| Crystal | System | Method | Remark | Initial-state Zn 1s binding-energy shift (relative to its element's mean in the defect-free film) [eV] | Initial-state Zn 1s binding-energy shift (relative to the same atom without the defect) [eV] |
|---|---|---|---|---|---|
| a-InGaZnO₄ obtained at a quenching rate of 3 K ps⁻¹ | Zn atom (bonded to 4 O; 3.99 Å from the defect) at interstitial H (charge -1; as a hydroxyl; nearest metals Zn at 2.5 Å, Ga at 2.7 Å, Ga at 2.8 Å, Zn at 2.8 Å and In at 2.9 Å) | r²SCAN | not checked against measurements; a learned potential made the glass; metals trap two of the electrons, and in HSE06 such forms are almost never as stable as charge +1; without the cell's charged background, about 0.2 eV higher per unit of positive charge; with the core hole its sign may differ | -0.07 | -0.03 |
| In-Ga-Zn oxide (amorphous, 4:2:3 metal atomic ratio) | Zn atom (bonded to 4 O; 3.43 Å from the defect) at interstitial H (charge -1; as a hydroxyl; nearest metals Zn at 2.7 Å, Ga at 2.7 Å, Zn at 2.7 Å, In at 2.8 Å and In at 3.0 Å) | r²SCAN | not checked against measurements; a learned potential made the glass; metals trap two of the electrons, and in HSE06 such forms are almost never as stable as charge +1; includes a lasting rearrangement of the glass; without the cell's charged background, about 0.2 eV higher per unit of positive charge; with the core hole its sign may differ | 0.19 | -0.08 |